Relaxed structures from a DFT study of interstitial Cu in GaAlSb2 (P-4m2)

They can include metastable forms and reference structures, such as a clean host or a free molecule. Learned potentials proposed many of the starting structures, and made any amorphous part.

A periodic cell (Al24CuGa24Sb48, charge -1), relaxed in r2SCAN+rVV10 with forces of up to 0.10 eV/Å left:
97
Lattice="8.6766 0 -12.2576 4.3383 13.0149 -6.1288 8.6766 4.3383 12.2576" pbc="T T T"
Al 10.845 10.855 -15.309
Sb 10.846 8.674 -13.783
Sb 10.846 13.016 -13.758
Sb 15.184 13.003 -13.74
Ga 8.678 8.673 -12.261
Ga 13.036 8.663 -12.286
Ga 13.012 13.009 -12.222
Sb 8.653 2.193 -10.748
Sb 8.675 6.518 -10.732
Sb 13.015 6.519 -10.736
Sb 8.672 10.845 -10.731
Sb 13.025 10.819 -10.738
Sb 17.355 15.205 -10.732
Al 10.844 2.076 -9.252
Al 10.853 6.492 -9.207
Al 6.503 10.819 -9.185
Al 10.861 10.817 -9.225
Al 15.19 10.827 -9.188
Sb 10.854 4.29 -7.713
Sb 10.85 8.672 -7.668
Sb 10.916 13.016 -7.721
Sb 15.205 13.014 -7.66
Sb 6.511 4.336 -7.649
Sb 6.498 8.664 -7.637
Sb 15.187 8.668 -7.64
Sb 6.512 13.006 -7.647
Ga 8.709 4.331 -6.162
Ga 12.996 4.331 -6.163
Ga 8.75 13.003 -6.202
Ga 13.039 13.01 -6.153
Ga 4.343 4.325 -6.129
Ga 8.686 8.658 -6.14
Ga 13.009 8.664 -6.133
Ga 17.37 13.01 -6.141
Sb 4.335 2.168 -4.6
Sb 8.69 2.196 -4.606
Sb 4.336 6.502 -4.606
Sb 8.676 6.499 -4.611
Sb 13.004 6.498 -4.618
Sb 4.332 10.847 -4.616
Sb 8.693 10.847 -4.632
Sb 17.355 10.847 -4.61
Sb 13.009 10.855 -4.62
Cu 6.585 13 -4.646
Sb 13.018 15.177 -4.611
Sb 17.364 15.188 -4.61
Al 2.167 2.177 -3.051
Al 6.523 2.19 -3.094
Al 10.853 2.178 -3.059
Al 6.512 6.508 -3.081
Al 10.842 6.501 -3.069
Al 15.169 6.5 -3.09
Al 6.516 10.899 -3.109
Al 10.852 10.858 -3.057
Al 15.174 10.853 -3.09
Al 10.852 15.159 -3.063
Al 15.19 15.176 -3.081
Sb 6.51 8.702 -1.563
Sb 15.163 8.682 -1.557
Sb 2.16 4.344 -1.51
Sb 6.51 4.349 -1.538
Sb 10.836 4.345 -1.511
Sb 15.157 4.349 -1.54
Sb 10.84 8.675 -1.527
Sb 10.841 13.013 -1.499
Sb 15.187 13.016 -1.532
Ga 4.349 4.343 -0.008
Ga 8.668 4.337 -0.001
Ga 13.01 4.337 -0.012
Ga 17.34 4.347 -0.006
Ga 8.656 8.658 -0.025
Ga 13.014 8.674 -0.01
Ga 17.321 8.692 -0.024
Ga 8.677 13.005 0.039
Ga 13.023 13.009 -0.006
Ga 17.343 17.346 -0.004
Sb 4.353 2.162 1.496
Sb 8.671 6.513 1.524
Sb 13.013 6.509 1.521
Sb 8.681 10.815 1.532
Sb 13.015 10.845 1.52
Sb 13.016 15.185 1.524
Al 6.505 6.504 3.064
Al 10.842 6.499 3.051
Al 15.17 6.495 3.074
Al 10.847 10.825 3.057
Al 15.18 10.841 3.064
Al 10.839 15.197 3.05
Sb 6.51 4.329 4.598
Sb 10.842 4.335 4.592
Sb 10.853 8.668 4.606
Sb 10.837 13.018 4.576
Ga 8.68 4.329 6.121
Ga 8.685 8.67 6.124
Ga 12.988 13.007 6.118
Sb 8.678 6.504 7.654
Al 10.843 10.836 9.191

A periodic cell (Al12CuGa12Sb24, atomic moments summing to 0.4 μB), relaxed in r2SCAN+rVV10:
49
Lattice="-4.3383 -8.6766 -6.1288 4.3383 -8.6766 6.1288 -8.6766 4.3383 6.1288" pbc="T T T"
Al -2.191 -10.851 -3.059
Al -6.523 -6.519 -3.07
Al -2.195 -6.503 -3.054
Sb -6.462 -4.333 -1.567
Sb -2.182 -13.027 -1.524
Sb -6.508 -8.678 -1.527
Sb -2.183 -8.679 -1.506
Sb -2.175 -4.329 -1.518
Ga -8.636 -4.333 -0.06
Ga -0.009 -13.004 -0.01
Ga -4.355 -8.688 0.032
Ga -0.007 -4.357 0.004
Ga -4.336 -4.336 0.01
Ga -12.925 -4.344 0.066
Sb -0.012 -15.163 1.523
Sb -4.352 -10.868 1.527
Sb 0.012 -10.843 1.512
Sb -8.698 -6.521 1.493
Sb -4.357 -6.502 1.526
Sb 0.002 -6.507 1.532
Sb -4.352 -2.169 1.518
Sb -0.022 -2.204 1.532
Sb -8.704 -2.148 1.497
Cu -10.534 -4.342 1.706
Al -6.531 -10.843 3.043
Al -2.163 -10.832 3.041
Al 2.164 -10.834 3.083
Al -6.532 -6.496 3.059
Al -2.177 -6.506 3.061
Al 2.168 -6.526 3.084
Al -6.53 -2.18 3.052
Al -2.194 -2.174 3.077
Sb -6.492 -13.016 4.574
Sb -6.529 -8.675 4.577
Sb -2.145 -8.678 4.591
Sb 2.232 -8.681 4.632
Sb -6.518 -4.337 4.593
Sb -2.182 -4.345 4.605
Sb -6.542 -0.005 4.574
Ga -4.343 -8.656 6.084
Ga 0.035 -8.682 6.116
Ga -0.013 -4.351 6.131
Ga -8.667 -4.331 6.137
Ga -4.353 -4.344 6.127
Ga -4.366 -0.02 6.088
Sb -4.364 -6.513 7.637
Sb -0.014 -6.517 7.645
Sb -4.363 -2.173 7.633
Al -2.191 -6.517 9.169

A periodic cell (Al12CuGa12Sb24, atomic moments summing to 0.4 μB), relaxed in r2SCAN+rVV10:
49
Lattice="-4.3383 -8.6766 -6.1288 4.3383 -8.6766 6.1288 -8.6766 4.3383 6.1288" pbc="T T T"
Al -2.158 -10.859 -3.036
Al -6.498 -6.505 -3.019
Al -2.165 -6.497 -3.028
Sb -2.178 -13.033 -1.498
Sb -6.485 -8.676 -1.494
Sb -2.175 -8.683 -1.495
Sb -6.528 -4.335 -1.491
Sb -2.187 -4.323 -1.493
Ga -4.339 -13.027 0.037
Ga -4.358 -4.334 0.027
Ga -4.33 -8.687 0.058
Ga -8.718 -4.337 0.072
Sb 0 -15.179 1.537
Sb 0.003 -10.854 1.524
Sb -8.671 -6.532 1.548
Sb -4.33 -6.498 1.547
Sb 0.007 -6.502 1.531
Sb 0.002 -2.189 1.538
Sb -8.678 -2.14 1.55
Sb -4.332 -10.865 1.557
Sb -4.326 -2.174 1.551
Cu -11.07 -4.336 1.691
Al -2.153 -10.854 3.088
Al 2.165 -10.855 3.076
Al -6.505 -10.845 3.081
Al -6.495 -6.505 3.089
Al -2.154 -6.502 3.082
Al 2.169 -6.508 3.081
Al -6.497 -2.174 3.091
Al -2.16 -2.164 3.104
Sb -6.507 -13.013 4.619
Sb -6.492 -8.677 4.615
Sb -2.139 -8.675 4.61
Sb 2.149 -8.684 4.598
Sb -6.494 -4.342 4.621
Sb -2.158 -4.341 4.628
Sb -6.504 -0.001 4.615
Ga -8.664 -8.674 6.128
Ga -4.311 -8.662 6.134
Ga 4.318 -8.68 6.121
Ga -8.656 -4.338 6.148
Ga -8.672 -0.011 6.132
Ga -4.33 -0.016 6.141
Ga 0.011 -8.68 6.164
Ga -4.329 -4.343 6.154
Sb -4.335 -6.508 7.67
Sb 0.012 -6.512 7.686
Sb -4.336 -2.178 7.669
Al -2.165 -6.511 9.212

A periodic cell (Al24CuGa24Sb48, atomic moments summing to 0.5 μB), relaxed in r2SCAN+rVV10 with forces of up to 0.14 eV/Å left:
97
Lattice="8.6766 0 -12.2576 4.3383 13.0149 -6.1288 8.6766 4.3383 12.2576" pbc="T T T"
Sb 10.838 8.676 -13.784
Sb 10.836 13.016 -13.769
Sb 15.174 13.014 -13.755
Ga 12.996 8.674 -12.246
Ga 12.99 13.012 -12.234
Sb 8.657 2.199 -10.743
Sb 8.675 6.514 -10.735
Sb 13.007 6.512 -10.725
Sb 8.676 10.846 -10.737
Sb 13.004 10.843 -10.722
Sb 17.339 15.194 -10.728
Al 10.845 2.189 -9.183
Al 10.839 6.509 -9.194
Al 10.836 10.849 -9.19
Al 15.175 10.843 -9.188
Sb 6.502 4.34 -7.655
Sb 6.51 8.671 -7.658
Sb 10.846 8.681 -7.656
Sb 6.498 13.012 -7.662
Sb 15.167 13.014 -7.65
Sb 10.832 4.35 -7.634
Sb 15.177 8.676 -7.647
Sb 10.826 13.019 -7.644
Ga 8.66 4.336 -6.118
Ga 13.012 4.34 -6.123
Ga 8.678 8.659 -6.136
Ga 13.008 8.672 -6.126
Ga 8.641 13.011 -6.102
Ga 12.999 13.012 -6.131
Ga 17.336 13.009 -6.133
Sb 4.335 2.172 -4.61
Sb 8.662 2.177 -4.593
Sb 4.337 6.504 -4.607
Sb 8.664 6.509 -4.595
Sb 13.005 6.511 -4.6
Sb 4.321 10.819 -4.614
Sb 8.67 10.829 -4.603
Sb 13.01 10.849 -4.61
Sb 17.342 10.847 -4.608
Sb 13.011 15.184 -4.605
Sb 17.345 15.183 -4.61
Cu 6.095 13.017 -4.335
Al 6.494 2.164 -3.062
Al 10.834 2.166 -3.06
Al 6.499 6.504 -3.063
Al 10.838 6.504 -3.063
Al 15.174 6.511 -3.076
Al 6.51 10.822 -3.056
Al 10.849 10.843 -3.06
Al 15.174 10.848 -3.072
Al 19.514 10.846 -3.075
Al 10.847 15.183 -3.06
Al 15.178 15.183 -3.067
Al 19.503 15.191 -3.054
Sb 2.177 4.344 -1.53
Sb 6.507 4.339 -1.528
Sb 10.829 4.338 -1.524
Sb 15.133 4.34 -1.542
Sb 6.492 8.666 -1.5
Sb 10.835 8.674 -1.521
Sb 15.167 8.679 -1.534
Sb 10.847 13.015 -1.522
Sb 15.177 13.016 -1.528
Ga 8.667 4.337 0.004
Ga 12.988 4.336 0.003
Ga 17.317 4.335 -0.044
Ga 4.342 4.351 -0.005
Ga 8.672 8.669 0.007
Ga 13.005 8.678 -0.003
Ga 17.351 8.702 -0.035
Ga 8.696 13.012 0.018
Ga 13.015 13.013 -0.001
Ga 17.345 13.014 -0.006
Sb 4.329 2.187 1.527
Sb 8.67 6.508 1.528
Sb 13.005 6.512 1.52
Sb 8.667 10.839 1.531
Sb 13.003 10.849 1.521
Sb 13.005 15.188 1.52
Al 6.503 6.509 3.066
Al 10.839 6.503 3.061
Al 15.164 6.497 3.073
Al 10.837 10.838 3.061
Al 15.176 10.841 3.054
Al 10.833 15.178 3.052
Al 15.178 15.171 3.053
Sb 6.499 4.342 4.607
Sb 10.835 4.34 4.6
Sb 10.839 8.674 4.602
Sb 10.821 13.016 4.595
Ga 8.67 4.336 6.125
Ga 12.998 4.335 6.128
Ga 8.672 8.675 6.125
Ga 13.008 8.67 6.121
Ga 13.007 12.987 6.095
Sb 8.667 6.509 7.649
Al 10.84 6.514 9.183

A periodic cell (Al24CuGa24Sb48, charge +1), relaxed in r2SCAN+rVV10:
97
Lattice="8.6766 0 -12.2576 4.3383 13.0149 -6.1288 8.6766 4.3383 12.2576" pbc="T T T"
Cu 14.126 13.02 -16.13
Sb 10.835 8.673 -13.767
Sb 10.838 13.018 -13.78
Sb 15.184 13.017 -13.718
Ga 12.99 8.677 -12.231
Ga 12.976 13.019 -12.226
Sb 8.627 2.247 -10.751
Sb 8.674 6.508 -10.729
Sb 13.007 6.505 -10.721
Sb 8.675 10.848 -10.733
Sb 13.003 10.847 -10.717
Sb 17.339 15.193 -10.73
Al 10.847 2.223 -9.174
Al 10.839 6.51 -9.186
Al 10.833 10.851 -9.18
Al 15.175 10.853 -9.184
Al 15.174 15.181 -9.18
Sb 6.543 8.677 -7.68
Sb 15.182 8.68 -7.651
Sb 6.514 13.018 -7.657
Sb 6.494 4.344 -7.641
Sb 10.823 4.36 -7.615
Sb 10.847 8.679 -7.647
Sb 10.835 13.017 -7.638
Sb 15.175 13.016 -7.642
Ga 8.65 4.34 -6.103
Ga 13.016 4.344 -6.123
Ga 8.685 8.668 -6.122
Ga 13.018 8.675 -6.128
Ga 8.67 13.016 -6.111
Ga 13.007 13.017 -6.119
Ga 17.34 13.01 -6.117
Sb 4.333 2.168 -4.607
Sb 8.663 2.174 -4.584
Sb 4.336 6.508 -4.603
Sb 8.67 6.51 -4.591
Sb 13.01 6.51 -4.601
Sb 4.291 10.772 -4.617
Sb 8.67 10.838 -4.601
Sb 13.008 10.843 -4.609
Sb 17.339 10.842 -4.601
Sb 13.006 15.189 -4.604
Sb 17.333 15.178 -4.599
Al 6.49 2.169 -3.051
Al 6.501 6.512 -3.058
Al 10.844 6.51 -3.059
Al 15.18 6.511 -3.064
Al 10.845 10.833 -3.065
Al 15.171 10.852 -3.063
Al 19.513 10.863 -3.075
Al 15.168 15.189 -3.056
Al 6.514 10.796 -3.045
Al 19.485 15.18 -3.043
Sb 2.204 4.343 -1.551
Sb 6.51 4.343 -1.521
Sb 10.84 4.341 -1.523
Sb 15.142 4.34 -1.517
Sb 6.487 8.661 -1.486
Sb 10.839 8.675 -1.517
Sb 15.166 8.678 -1.525
Sb 10.875 13.017 -1.549
Sb 15.181 13.018 -1.521
Ga 17.379 8.749 -0.08
Ga 4.348 4.347 0.005
Ga 8.676 4.339 0.003
Ga 12.987 4.339 0.026
Ga 8.677 8.673 0.011
Ga 13.004 8.679 0.01
Ga 8.763 13.022 0.016
Ga 13.022 13.013 0.005
Ga 17.342 13.017 0.007
Sb 4.326 2.179 1.529
Sb 8.666 6.504 1.527
Sb 12.991 6.513 1.531
Sb 8.662 10.847 1.522
Sb 12.999 10.848 1.526
Sb 13.004 15.184 1.521
Al 6.503 2.186 3.063
Al 6.501 6.513 3.07
Al 10.826 6.51 3.075
Al 15.146 6.515 3.083
Al 10.833 10.846 3.067
Al 15.173 10.833 3.054
Al 10.841 15.184 3.064
Al 15.176 15.191 3.05
Sb 6.501 4.345 4.609
Sb 10.838 4.341 4.612
Sb 10.833 8.68 4.609
Sb 10.826 13.019 4.605
Ga 13.042 12.948 6.05
Ga 8.67 4.338 6.131
Ga 13.004 4.338 6.133
Ga 8.669 8.677 6.132
Ga 12.999 8.676 6.132
Sb 8.665 6.506 7.65
Al 10.836 6.506 9.179
Ga 8.654 4.338 12.201

A periodic cell (Al24CuGa24Sb48, charge -1), relaxed in r2SCAN+rVV10 with forces of up to 0.10 eV/Å left:
97
Lattice="8.6766 0 -12.2576 4.3383 13.0149 -6.1288 8.6766 4.3383 12.2576" pbc="T T T"
Sb 10.838 8.667 -13.77
Sb 10.843 13.013 -13.801
Sb 15.204 13.013 -13.715
Ga 13.036 8.672 -12.28
Ga 8.685 13.01 -12.262
Ga 8.678 8.677 -12.246
Ga 12.985 13.017 -12.246
Sb 8.594 2.279 -10.719
Sb 8.674 6.517 -10.729
Sb 13.011 6.512 -10.738
Sb 8.682 10.845 -10.737
Sb 13.024 10.833 -10.745
Sb 17.386 15.201 -10.703
Al 10.788 2.17 -9.226
Al 10.847 6.498 -9.187
Al 10.859 10.841 -9.202
Al 15.191 10.846 -9.194
Sb 6.481 8.679 -7.669
Sb 10.852 8.677 -7.655
Sb 15.18 8.677 -7.653
Sb 6.538 13.015 -7.73
Sb 10.94 13.016 -7.674
Sb 15.219 13.021 -7.661
Sb 6.502 4.345 -7.645
Sb 10.887 4.33 -7.649
Ga 8.7 4.345 -6.154
Ga 8.655 8.646 -6.171
Ga 8.729 13.017 -6.232
Ga 4.345 4.329 -6.118
Ga 13.025 4.347 -6.102
Ga 13.018 8.668 -6.113
Ga 13.072 13.02 -6.127
Ga 17.383 13.024 -6.131
Ga 5.297 13.016 -5.402
Sb 4.345 2.162 -4.608
Sb 8.685 2.185 -4.617
Sb 4.339 6.491 -4.603
Sb 8.675 6.505 -4.612
Sb 13.036 6.509 -4.581
Sb 4.26 10.734 -4.591
Sb 8.725 10.805 -4.617
Sb 17.354 10.85 -4.612
Sb 13.03 10.853 -4.609
Sb 13.027 15.185 -4.601
Sb 17.336 15.213 -4.64
Cu 7.281 13.015 -4.102
Al 6.521 2.173 -3.075
Al 10.855 2.182 -3.071
Al 6.511 6.515 -3.063
Al 10.848 6.506 -3.071
Al 6.455 10.843 -3.097
Al 10.871 10.836 -3.053
Al 15.189 10.848 -3.064
Al 19.519 10.848 -3.069
Al 15.197 15.186 -3.068
Al 19.468 15.162 -3.063
Al 15.17 6.385 -2.987
Sb 15.164 8.658 -1.566
Sb 2.142 4.336 -1.537
Sb 6.514 4.338 -1.529
Sb 10.857 4.343 -1.523
Sb 6.544 8.682 -1.522
Sb 10.856 8.668 -1.515
Sb 10.835 13.014 -1.521
Sb 15.184 13.019 -1.518
Sb 15.443 4.346 -1.329
Ga 13.114 4.341 -0.11
Ga 8.69 4.336 -0.004
Ga 4.32 4.371 -0.043
Ga 8.689 8.657 0.011
Ga 13.029 8.666 0.005
Ga 17.309 8.72 -0.031
Ga 13.006 13.019 0.002
Ga 8.695 13.023 0.054
Sb 4.384 2.213 1.514
Sb 8.677 6.494 1.537
Sb 12.987 6.476 1.496
Sb 8.689 10.824 1.533
Sb 13.008 10.842 1.518
Sb 12.976 15.181 1.532
Al 15.17 15.177 3.029
Al 6.528 2.18 3.079
Al 6.503 6.501 3.067
Al 10.849 6.499 3.068
Al 15.125 6.526 3.065
Al 10.848 10.839 3.075
Al 15.176 10.842 3.059
Al 10.841 15.32 3.145
Sb 6.516 4.344 4.623
Sb 10.846 4.334 4.615
Sb 10.851 8.668 4.616
Sb 10.837 13.04 4.56
Ga 8.684 4.34 6.15
Ga 8.674 8.669 6.134
Ga 12.976 12.968 6.098
Sb 8.637 6.51 7.667
Al 10.833 6.516 9.159

A periodic cell (Al24CuGa24Sb48, charge +1), relaxed in r2SCAN+rVV10 with forces of up to 0.14 eV/Å left:
97
Lattice="8.6766 0 -12.2576 4.3383 13.0149 -6.1288 8.6766 4.3383 12.2576" pbc="T T T"
Al 10.851 10.849 -15.325
Sb 10.851 8.687 -13.779
Sb 10.848 13.01 -13.773
Sb 15.178 13.009 -13.771
Ga 13.017 8.674 -12.256
Ga 8.68 13.011 -12.253
Ga 8.663 4.354 -12.208
Ga 13.013 13.008 -12.249
Sb 8.677 2.165 -10.727
Sb 8.679 6.541 -10.735
Sb 13.016 6.511 -10.723
Sb 13.016 10.842 -10.729
Sb 8.677 10.851 -10.731
Sb 17.348 15.18 -10.727
Al 6.512 2.162 -9.177
Al 10.841 2.162 -9.176
Al 6.51 6.499 -9.187
Al 10.848 6.497 -9.186
Al 6.522 10.835 -9.181
Al 10.848 10.84 -9.193
Al 15.186 10.842 -9.197
Al 15.182 15.166 -9.188
Sb 10.837 8.675 -7.652
Sb 15.177 8.677 -7.659
Sb 6.513 4.337 -7.649
Sb 10.841 4.335 -7.644
Sb 6.515 8.669 -7.642
Sb 6.508 13.014 -7.646
Sb 10.846 13.01 -7.65
Sb 15.184 13.003 -7.643
Ga 8.676 4.333 -6.118
Ga 13.009 4.326 -6.121
Ga 4.34 8.68 -6.132
Ga 8.68 8.666 -6.117
Ga 13.01 8.682 -6.141
Ga 8.682 13.001 -6.128
Ga 13.013 13.014 -6.13
Ga 17.344 13.008 -6.118
Sb 4.36 2.185 -4.623
Sb 8.678 2.166 -4.6
Sb 4.349 6.519 -4.608
Sb 8.679 6.503 -4.593
Sb 13 6.518 -4.622
Sb 4.344 10.849 -4.605
Sb 8.678 10.841 -4.6
Sb 13.004 10.85 -4.613
Sb 17.351 10.837 -4.592
Sb 13.014 15.183 -4.604
Sb 17.354 15.18 -4.596
Al 2.217 2.15 -3.075
Al 6.513 2.159 -3.06
Al 2.181 6.531 -3.078
Al 6.509 6.508 -3.057
Al 10.848 6.491 -3.055
Al 15.142 6.485 -3.072
Al 6.51 10.844 -3.062
Al 10.847 10.84 -3.06
Al 15.168 10.864 -3.078
Al 15.18 15.184 -3.068
Al 10.862 15.166 -3.047
Cu 17.317 7.671 -2.317
Sb 6.514 4.333 -1.524
Sb 10.844 4.323 -1.523
Sb 15.18 4.331 -1.519
Sb 2.242 4.373 -1.506
Sb 6.504 8.678 -1.518
Sb 10.828 8.668 -1.521
Sb 15.08 8.715 -1.495
Sb 10.844 13.002 -1.509
Sb 15.179 13.023 -1.524
Ga 8.681 4.332 0.005
Ga 13.005 4.315 -0.004
Ga 8.664 8.673 0.01
Ga 8.672 13.011 0.003
Ga 13.014 12.995 -0.006
Ga 17.353 13.033 -0.016
Ga 4.414 4.299 0.081
Ga 12.913 8.63 0.094
Sb 8.673 6.504 1.526
Sb 8.677 10.849 1.524
Sb 13.018 10.846 1.535
Sb 4.342 2.131 1.561
Sb 13.007 6.456 1.562
Sb 13.014 15.134 1.565
Al 6.515 6.498 3.071
Al 10.824 6.493 3.082
Al 10.841 10.85 3.065
Al 10.828 15.166 3.078
Sb 6.499 4.332 4.616
Sb 10.843 4.331 4.625
Sb 10.852 8.68 4.598
Sb 10.834 13.007 4.626
Ga 8.67 4.219 6.123
Ga 8.677 8.699 6.101
Ga 13.018 8.691 6.12
Ga 13.013 17.35 6.127
Sb 8.683 6.491 7.592

A periodic cell (Al24CuGa24Sb48, charge +1), relaxed in r2SCAN+rVV10 with forces of up to 0.10 eV/Å left:
97
Lattice="8.6766 0 -12.2576 4.3383 13.0149 -6.1288 8.6766 4.3383 12.2576" pbc="T T T"
Sb 10.867 8.651 -13.81
Sb 10.852 13.004 -13.785
Sb 15.177 13.009 -13.791
Ga 8.72 8.72 -12.287
Ga 13.023 8.675 -12.259
Ga 13.017 13.012 -12.26
Sb 8.681 2.157 -10.74
Sb 8.718 6.463 -10.739
Sb 13.009 6.502 -10.749
Sb 13.027 10.847 -10.742
Sb 8.68 10.864 -10.732
Sb 17.347 15.19 -10.75
Al 10.85 2.159 -9.202
Al 10.886 6.533 -9.151
Al 10.862 10.847 -9.2
Al 15.195 10.838 -9.2
Al 15.185 15.178 -9.2
Al 6.513 6.469 -9.15
Sb 6.507 4.292 -7.653
Sb 10.84 4.332 -7.662
Sb 6.507 8.67 -7.65
Sb 15.185 8.673 -7.66
Sb 6.503 13.007 -7.659
Sb 10.845 13.013 -7.659
Sb 15.182 13.01 -7.665
Sb 10.844 8.703 -7.637
Ga 4.348 0.01 -6.136
Ga 8.679 4.331 -6.13
Ga 13.016 4.341 -6.14
Ga 4.337 8.668 -6.125
Ga 8.677 8.67 -6.125
Ga 13.024 8.67 -6.133
Ga 8.675 13.006 -6.143
Ga 13.017 13.015 -6.146
Ga 17.343 13.012 -6.142
Sb 4.342 2.175 -4.609
Sb 8.68 2.168 -4.611
Sb 4.344 6.505 -4.607
Sb 8.675 6.503 -4.612
Sb 13.013 6.508 -4.612
Sb 4.336 10.843 -4.609
Sb 8.671 10.847 -4.617
Sb 13.012 10.85 -4.629
Sb 17.359 10.845 -4.626
Sb 13.009 15.185 -4.62
Sb 17.355 15.182 -4.62
Al 6.512 2.161 -3.073
Al 6.512 6.498 -3.07
Al 10.844 6.498 -3.079
Al 15.186 6.498 -3.083
Al 6.507 10.84 -3.075
Al 10.846 10.82 -3.093
Al 15.185 10.807 -3.108
Al 19.518 15.18 -3.074
Al 15.181 15.267 -3.096
Sb 10.813 12.995 -1.559
Sb 15.179 13.03 -1.626
Sb 2.177 4.32 -1.531
Sb 6.509 4.33 -1.534
Sb 10.844 4.336 -1.537
Sb 15.184 4.343 -1.529
Sb 6.502 8.673 -1.538
Sb 10.826 8.668 -1.539
Sb 15.181 8.668 -1.537
Ga 4.345 4.327 -0.01
Ga 8.678 4.338 -0.017
Ga 13.011 4.332 -0.019
Ga 13.002 8.636 -0.043
Ga 17.351 8.634 -0.031
Ga 8.666 8.666 -0.012
Ga 8.661 13.015 -0.005
Ga 12.95 13.056 -0.033
Cu 15.154 12.067 0.821
Sb 4.335 2.162 1.51
Sb 8.669 6.504 1.51
Sb 13.011 6.498 1.509
Sb 8.687 10.842 1.504
Sb 12.968 10.795 1.517
Sb 13.011 15.204 1.519
Al 6.504 2.172 3.049
Al 10.84 6.509 3.043
Al 15.182 6.478 3.042
Al 6.504 6.505 3.054
Al 10.807 10.875 3.107
Al 10.833 15.194 3.053
Al 15.183 15.171 3.06
Sb 6.503 4.338 4.593
Sb 10.847 4.37 4.62
Sb 10.854 8.672 4.592
Sb 10.846 13.048 4.617
Ga 8.667 4.351 6.116
Ga 8.679 8.673 6.111
Ga 13.012 8.675 6.127
Ga 13.014 17.343 6.119
Sb 8.681 6.517 7.642
Al 10.847 6.492 9.18
Al 10.844 10.813 9.174

A periodic cell (Al12CuGa12Sb24, charge +1), relaxed in r2SCAN+rVV10:
49
Lattice="-4.3383 -8.6766 -6.1288 4.3383 -8.6766 6.1288 -8.6766 4.3383 6.1288" pbc="T T T"
Al -6.559 -6.548 -3.002
Al -2.168 -6.478 -3.024
Sb -2.17 -12.995 -1.534
Sb -6.503 -8.711 -1.501
Sb -2.163 -8.665 -1.527
Sb -6.485 -4.327 -1.546
Sb -2.172 -4.306 -1.52
Ga -4.336 -12.998 -0.009
Ga -4.323 -8.672 0.004
Ga -0.004 -8.667 0.009
Ga -8.634 -4.375 -0.018
Ga -4.34 -4.344 0.01
Ga -0.008 -4.348 0.008
Cu -10.84 -3.296 0.77
Sb -0.052 -15.137 1.533
Sb -4.329 -10.84 1.511
Sb 0.002 -10.833 1.523
Sb -8.673 -6.518 1.525
Sb -4.332 -6.51 1.521
Sb 0.002 -6.507 1.526
Sb -4.339 -2.173 1.517
Sb 0.001 -2.174 1.522
Sb -8.624 -2.12 1.528
Al -6.502 -10.831 3.036
Al -2.17 -10.83 3.055
Al -10.844 -6.487 3.062
Al -6.498 -6.527 3.062
Al -2.165 -6.507 3.064
Al -6.46 -2.235 3.122
Al -2.172 -2.178 3.062
Sb -6.51 -13.049 4.508
Sb -6.506 -8.696 4.603
Sb -2.154 -8.672 4.595
Sb 2.148 -8.652 4.582
Sb -6.503 -4.391 4.634
Sb -2.161 -4.343 4.596
Sb -6.514 -0.046 4.619
Ga -0.001 -8.674 6.139
Ga 4.29 -8.706 6.11
Ga -8.677 -8.639 6.11
Ga -4.328 -8.637 6.101
Ga -4.316 -4.333 6.132
Ga -4.34 -0.009 6.134
Sb 0.012 -6.495 7.638
Sb -4.341 -2.169 7.649
Sb -4.332 -6.495 7.65
Al -2.16 -6.607 9.171
Al -6.502 -6.492 9.187
Al -6.504 -2.141 9.188
